Computed values

formula & symmetry & system & method & DOS near EF (about ±0.2 eV) [states/eV per atom] \\
\hline
InCuTi & P6_3mc & constrained to the HfCuIn lattice & HSE06 & 0.268 \\
Al5Ag & P2/m & - & PBEsol & 0.362 \\